[HSE06] cubic Y2O3 in Ia-3, Ca on Y's site next to Ge on Y's site, charge +2, spin 1, on the Y site with 6 O at a mean 2.28 Å and the Y site with 6 O at a mean 2.28 Å, about C1 symmetry, nucleus: Ca with 6 O at 2.30 to 2.68 Å, part of the defect, 2.38 Å from the atom with the most spin: ⁴³Ca quadrupolar coupling constant C_Q = -4.50 MHz, asymmetry parameter of the electric-field-gradient (EFG) tensor = 0.54, net spin within the atom's Voronoi cell = -0.004 electrons, s-projected spin magnetization within the atom's PAW sphere = -0.001 electrons, d contribution to the site's PAW-sphere spin magnetisation = -0.002 electrons
[rev-vdW-DF2] otherwise H-covered Si(110), band of the bend of SiH bonded to Ge and two Si (2 modes per cell) beside the reacting site before the step SiH3CH3(g) → SiH2CH3* + H* (at two bonded surface atoms (bare Ge and bare Ge)), 1.3 nm² cell (remark: not checked against measurements): out-of-plane IR intensity per cell = 1.3 km/mol